Calculated properties

Compound  Case  Functional  Remark  Core-level In 3d binding-energy shift (relative to its element's mean in the defect-free film) [eV]
amorphous InGaZnO4 of low density (5.53 g/cm³)  In atom (with a share of the trapped electrons; neighbours O at 2.15, 2.15, 2.15 and 2.47 Å; nearest metal In at 2.75 Å; 2.03 Å from the defect) at an O vacancy (charge 0; the missing O was bonded to 2 In and 1 Ga; nearest metals In at 1.5 Å, In at 2.0 Å, Ga at 2.9 Å, Ga at 3.2 Å and In at 3.2 Å)  HSE06 ΔSCF on r²SCAN geometries  not checked against measurements; a learned potential made the glass  -0.23
amorphous oxide with a metal composition of In:Ga:Zn = 2:1:1  In atom (with a share of the trapped electrons; neighbours O at 2.09, 2.12, 2.19 and 2.53 Å; nearest metal In at 2.93 Å; 4.32 Å from the defect) at interstitial H (charge -1; as a hydroxyl; nearest metals Ga at 2.5 Å, Ga at 2.6 Å, In at 2.7 Å, In at 2.7 Å and In at 2.8 Å)  r²SCAN ΔSCF  not checked against measurements; a learned potential made the glass; metals trap two of the electrons, and in HSE06 such forms are almost never as stable as charge +1; includes a lasting rearrangement of the glass; without the cell's charged background, about 0.2 eV higher per unit of positive charge  0.18
amorphous oxide with a metal composition of In:Ga:Zn = 3:1:2  In atom (neighbours O at 2.12, 2.23, 2.25, 2.25 and 2.32 Å; H at 1.78 Å; nearest metal Zn at 3.06 Å; 1.78 Å from the defect) at interstitial H (charge -1; as H on metal; nearest metals In at 1.8 Å, In at 2.0 Å, In at 2.8 Å, In at 3.0 Å and In at 3.4 Å)  r²SCAN ΔSCF  not checked against measurements; a learned potential made the glass; usually not the lowest form at this charge; includes a lasting rearrangement of the glass; without the cell's charged background, about 0.2 eV higher per unit of positive charge  -0.15
amorphous indium zinc oxide with an atomic In:Zn ratio of 1:3  In atom (with a share of the trapped electrons; neighbours O at 2.11, 2.18, 2.21 and 2.28 Å; nearest metal In at 3.02 Å; 1.96 Å from the defect) at an O vacancy (charge 0; the missing O was bonded to 3 In and 1 Zn; nearest metals In at 2.0 Å, In at 2.0 Å, In at 2.7 Å, Zn at 2.7 Å and Zn at 2.9 Å)  r²SCAN ΔSCF  not checked against measurements; a learned potential made the glass; it may ionize in a larger cell  -0.32
amorphous oxide with a metal composition of In:Ga:Zn = 5:1:3  In atom (neighbours O at 2.04, 2.04, 2.08 and 2.08 Å; nearest metal Zn at 3.22 Å; 2.37 Å from the defect) at an O vacancy (charge +2; the missing O was bonded to 4 In; nearest metals In at 2.2 Å, In at 2.4 Å, In at 2.4 Å, In at 2.4 Å and Zn at 3.6 Å)  HSE06 ΔSCF on r²SCAN geometries  not checked against measurements; a learned potential made the glass; without the cell's charged background, about 0.2 eV higher per unit of positive charge  0.27
amorphous In2O3  In atom (with a share of the trapped electrons; neighbours O at 2.11, 2.24, 2.24 and 2.27 Å; nearest metal In at 2.87 Å; 3.12 Å from the defect) at interstitial H (charge -1; as a hydroxyl; nearest metals In at 2.6 Å, In at 2.7 Å, In at 3.0 Å, In at 3.1 Å and In at 3.2 Å)  HSE06 ΔSCF on r²SCAN geometries  not checked against measurements; a learned potential made the glass; it may ionize in a larger cell; metals trap two of the electrons, and in HSE06 such forms are almost never as stable as charge +1; includes a lasting rearrangement of the glass; without the cell's charged background, about 0.2 eV higher per unit of positive charge  -0.29
amorphous oxide with a metal composition of In:Ga:Zn = 10:1:1  In atom (neighbours O at 2.10, 2.14, 2.14 and 2.21 Å; H at 1.80 Å; nearest metal In at 3.32 Å; 1.8 Å from the defect) at an O vacancy holding one H (charge -1; as H on metal; the missing O was bonded to 4 In; nearest metals In at 1.7 Å, In at 1.9 Å, In at 2.2 Å, In at 3.1 Å and In at 3.7 Å)  HSE06 ΔSCF on r²SCAN geometries  not checked against measurements; a learned potential made the glass; it may ionize in a larger cell; metals trap two of the electrons, and in HSE06 such forms are almost never as stable as charge +1; without the cell's charged background, about 0.2 eV higher per unit of positive charge  0.17
amorphous In-Ga oxide (In:Ga = 2:1)  In atom (neighbours O at 2.07, 2.13, 2.19, 2.20 and 2.25 Å; H at 1.85 Å; nearest metal In at 3.13 Å; 1.85 Å from the defect) at interstitial H (charge -1; as H on metal; nearest metals In at 1.9 Å, Ga at 2.4 Å, In at 2.6 Å, Ga at 2.9 Å and In at 3.0 Å)  r²SCAN ΔSCF  not checked against measurements; a learned potential made the glass; usually not the lowest form at this charge; without the cell's charged background, about 0.2 eV higher per unit of positive charge  -0.68